Calculated properties

When Th4N4Br3Cl (I4mm) is calculated with DFT (PBEsol), the aggregate compressional wave velocity VP is 3.795 km s⁻¹, the speed of sound (shear waves, polycrystal) is 2.202 km s⁻¹ and the elastic Debye temperature θD is 267.5 K.
We ran DFT (PBEsol) on Sr2RuInO6 (Fm-3m) (remark: not the ground state) and found that its K0 is 160 GPa.
When NaInSe2 (P-3m1) is calculated with PBEsol on HSE06 bands+SOC, the electron mobility averaged over all directions at 300 K is 391.8 cm²/(V s), the μe in the basal plane at 300 K is 422.2 cm²/(V s), the μe along c at 300 K is 331.0 cm²/(V s), the orientation-averaged mobility of holes at 300 K is 14.32 cm²/(V s), the μh (⊥ c, 300 K) is 20.09 cm²/(V s) and the out-of-plane (c-axis) hole mobility at 300 K is 2.795 cm²/(V s).
We ran PET-OMat-S (machine-learned potential) on ordered Sn0.25Si0.75 (Cmcm) and found that its average volume per atom is 23.8 Å3/atom.
When ordered Sn0.5Ge0.5 (Cm) is calculated with hybrid DFT (HSE06), the average volume per atom is 27.4 Å3/atom.
When Ir2CrGaO8 (Immm) is calculated with DFT (PBEsol), the average volume per atom is 10.1 Å3/atom.
We ran SevenNet-0 (machine-learned potential) on Cu3AuSn4Sb4 (P-43m) and found that its formation enthalpy is 0.03 eV per atom.
We ran HISS on PdSn (P63/mmc) and found that its minimum optical phonon frequency ω_min at the Γ point (imaginary modes negative) is 107.7 cm-1.
We ran SevenNet-l3i5 (machine-learned potential) on BaInGa2Ge (Imm2) (remark: without LO-TO splitting) and found that its top zone-centre optical mode is 146 cm-1.
When ScRh2Ni (P4/mmm) is calculated with DFT (PBEsol), the minimum optical phonon frequency ω_min at the Γ point (imaginary modes negative) is 156.9 cm-1, the e-ph resistivity at 300 K (I ∥ ab) is 16.41 micro-ohm cm, the e-ph resistivity at 300 K (I ∥ c) is 16.83 micro-ohm cm, the electron-phonon coupling constant λ is 0.406 and the electron mean free path at 300 K is 4.615 nm.
We ran MS1 on KLi2F3 (Immm) and found that its average volume per atom is 11.6 Å3/atom.
We ran PET-OMat-S (machine-learned potential) on SrCaSi (F-43m) and found that its G_VRH is 19.78 GPa, its Young's modulus (Voigt–Reuss–Hill average) is 49.20 GPa, its C11 is 73.54 GPa, its C12 is 11.20 GPa, its C44 is 14.47 GPa and its ν (Hill average) is 0.244.
When Pt2IrGe (Fmmm) is calculated with SG4, the calculated bandgap is 0.00 eV.
We ran DFT (r2SCAN) on GeC (R3m) and found that its a-axis lattice constant is 3.225 Å, its cell parameter along the c axis is 71.35 Å, its crystal density is 5.903 g/cm^3, its average nearest-neighbor distance is 1.976 Å and its minimum distance from Ge to any other atom is 1.975 Å.
We ran GAM on ordered W0.75Mo0.25 (Pmm2) and found that its average volume per atom is 16.1 Å3/atom.
When SrMg2PtPb (Fmm2) is calculated with DFT (PBEsol), the average volume per atom is 24.8 Å3/atom.
We ran hybrid DFT (HSE06) on ZnAlB4 (P6/mmm) (remark: doubtful: it includes the strain energy of another functional's geometry) and found that its formation enthalpy is 0.07 eV per atom.
We ran DFT (PBEsol) on Ca6SeS5 (P-62m) and found that its average volume per atom is 23.2 Å3/atom.
When Ti4Cr4C3N (I4mm) is calculated with hybrid DFT (HSE06), the DOS within ~0.4 eV of EF is 0.268 states/eV per atom.
When SiSSe (Ima2) is calculated with optB86b-vdW (remark: doubtful: it relaxed to a cell whose proportions differ from the given one's by over 8%), the calculated direct band gap is 2.268 eV.
We ran DFT (LDA) on SnGe3 (P-4m2) (+3.38% shear strain between [110] and [001]) and found that its DOS within ~0.2 eV of EF is 0.064 states/eV per atom, its energy relative to the unstrained structure is 4.138 meV atom⁻¹ and its tangential stress is 1.545 GPa.
When ScRuNiGa (F-43m) (using the ScRuNiAl cell parameters) is calculated with DFT (r2SCAN), the DOS within ~0.2 eV of EF is 0.253 states/eV per atom, the average band velocity magnitude at EF is 3.922 10⁵ m/s and the maximum local spin moment is 0.000 μB.
When PbSi5C6 (C222) is calculated with r²SCAN+rVV10, the conduction-band effective mass is 0.36 m0.
When Ga3AlN3Sb (P3m1) is calculated with optB86b-vdW, the average volume per atom is 15.2 Å3/atom.